Calculated properties

With r2SCAN, we obtain for an O atom (bonded to 1 In and 2 Ga; 2.91 Å from the defect) at interstitial H (charge -1; as H on metal; nearest metals In at 1.8 Å, In at 2.3 Å, Ga at 3.2 Å, Zn at 3.5 Å and Ga at 3.5 Å) in a-InGaZnO<sub>4</sub> at a low density of 5.53 g/cm³ (remark: not checked against measurements; a learned potential made the glass; usually not the lowest form at this charge; without the cell's charged background, about 0.2 eV higher per unit of positive charge; with the core hole its sign may differ) an initial-state O 1s binding-energy shift (relative to its element's mean in the defect-free film) of 0.26 eV and an initial-state O 1s binding-energy shift (relative to the same atom without the defect) of -0.38 eV.